First-principles data

formula  theory  shortest Ti-N distance (adsorbate Ti, surface N) [Å]  shortest adsorbate-surface Ti-Ti bond length [Å]  shortest F-Ti distance (adsorbate F, surface Ti) [Å]  shortest N-Ti distance (adsorbate N, surface Ti) [Å]  Ti–F bond length in the adsorbate [Å]  Ti–N bond length in the adsorbate [Å]
TiNF* on N/Ti-terminated TiN(100)  rev-vdW-DF2  1.91  2.74  2.14  1.81  1.99  1.81